formula & symmetry & system & functional & remark & shortest Cl–Se bond length, q = +1 [Å] \\
\hline
rock-salt PbSe & Fm-3m & interstitial Cl & DD-RSH-CAM & the guest may have taken a host atom's site & 2.81 \\